Computed values

Q: What does HSE give for cubic KPdCrF6 (F-43m)?
A: The calculated smallest direct band-gap energy Eg,dir is 4.17 eV and the D_calc is 3.82 g/cm^3.

Task: estimate the HSE result for monoclinic Li2ZnSiS4 (Pc).
Answer: calculated smallest direct band-gap energy Eg,dir 4.70 eV

Q: What does r²SCANh give for monoclinic HfZr2O6 (C2/m)?
A: The calculated smallest direct band-gap energy Eg,dir is 5.12 eV, the D_calc is 7.28 g/cm^3 and the energy above the convex hull of competing phases is 86 meV per atom.

Q: What does r²SCAN+U+rVV10 give for MnTcCl5 (C2/m)?
A: The calculated smallest direct band-gap energy Eg,dir is 0.92 eV.

Task: estimate the HSE result for hexagonal VSe (P63/mmc).
Answer: calculated smallest direct band-gap energy Eg,dir 3.00 eV and D_calc 5.76 g/cm^3

Q: What does r²SCAN give for NaAl2F7 (Imma)?
A: The calculated smallest direct band-gap energy Eg,dir is 7.83 eV.

Task: estimate the HSE result for Cs2ScSbTe4 (P2/m).
Answer: calculated smallest direct band-gap energy Eg,dir 1.73 eV

Q: What does HSE give for orthorhombic NaCuPdO2 (Imma)?
A: The calculated smallest direct band-gap energy Eg,dir is 2.70 eV.

Task: estimate the r²SCAN result for trigonal Bi2SeS2 (P-3m1).
Answer: calculated smallest direct band-gap energy Eg,dir 1.34 eV

Task: estimate the HSE result for rhombohedral CaSiF6 (R-3).
Answer: calculated smallest direct band-gap energy Eg,dir 10.19 eV

Q: What does r²SCAN give for trigonal W3As2O12 (P31m)?
A: The calculated smallest direct band-gap energy Eg,dir is 2.60 eV.

Task: estimate the HSE result for triclinic Hg3SeS3 (P-1).
Answer: calculated smallest direct band-gap energy Eg,dir 2.22 eV